crystal & symmetry & case & method & remark & result & experiment \\
\hline
Zn3BeSe3Te & P3m1, trigonal & - & HSE06 hybrid DFT & - & computed smallest direct gap 1.725 eV & - \\
Ga2MgSeS2Te & P1, triclinic & - & SOGGA11-X & - & computed smallest direct gap 4.572 eV & - \\
H & Pa-3, cubic & 2 GPa & GW (G0W0@r2SCAN) & - & computed smallest direct gap 15.13 eV & H2 (solid, P63/mmc): optical gap 10.9 eV (electronic excitation threshold at zero pressure) \\
half-Heusler LiCdP & F-43m & - & r2SCAN+D3(BJ) & - & computed smallest direct gap 1.151 eV & band gap 1.3 eV (half-Heusler) \\
AuH4WNS4 & I-4, tetragonal & lattice parameters set to AgH4WNS4 values & DD-PBE0+SOC & - & computed smallest direct gap 2.711 eV & - \\
B5N3PAs & Imm2, orthorhombic & 2 GPa & GW (G0W0@HSE06) & - & computed smallest direct gap 1.580 eV & - \\
Hg2CdS2Se & R3m, rhombohedral & - & r2SCAN meta-GGA & doubtful: the gap is so narrow that the bands may be crossed or inverted & computed smallest direct gap 0.067 eV & - \\
YSH & P-6m2 & - & HSE06 hybrid DFT & - & computed smallest direct gap 3.058 eV & - \\
LiYS2 & R-3m & - & DSH & - & computed smallest direct gap 4.392 eV & - \\
NaIrS2 & R-3m & - & LC-ωPBE & - & computed smallest direct gap 6.191 eV & - \\
CdZn3Be2Se2Te4 & C2, monoclinic & uniaxial strain ∥ [100]: +2%, transverse dimensions constant & HSE06 hybrid DFT & - & computed smallest direct gap 2.109 eV; energy relative to the unstrained cell 2.484 meV/atom; uniaxial stress, positive in tension 1.541 GPa & - \\
AgNa2F3 & Immm, orthorhombic & - & HISS+SOC & - & computed smallest direct gap 5.150 eV & - \\